First-principles data

hafnium oxide (space group Pca2$_{1}$), O-site F complexed with O-site N (F$_\text{O}$–N$_\text{O}$), charge +1, spin 1/2, on the O site with 3 Hf at a mean 2.10 Å and the O site with 3 Hf at a mean 2.10 Å, about C1 symmetry, nucleus: O with 4 Hf at 2.12 to 2.24 Å, 2.79 Å from the atom with the most spin | r²SCAN on HSE06 geometries (remark: the electron may be partly the host's own; in a test radical the isotropic part was over 25% off the all-electron value) | isotropic part of the ¹⁷O hyperfine tensor -10.8 MHz | anisotropic part b of the ¹⁷O hyperfine interaction (A∥ = a$_{iso}$ + 2b) -4.38 MHz
sinoite (disilicon dinitride oxide), N-site C complexed with a N-on-O antisite defect (C$_\text{N}$–N$_\text{O}$), charge -1, spin 1/2, about C1 symmetry, nucleus: Si with 1 O at 1.63 Å, 2 N at 1.72 to 1.74 Å and 1 C at 1.79 Å, 1.79 Å from the atom with the most spin | HSE06 (remark: the isotropic part lacks core polarization) | ²⁹Si A-tensor principal component of least magnitude 34.4 MHz | middle principal silicon-29 HFC value by magnitude 38.8 MHz | ²⁹Si principal hyperfine coupling constant of largest magnitude 39.9 MHz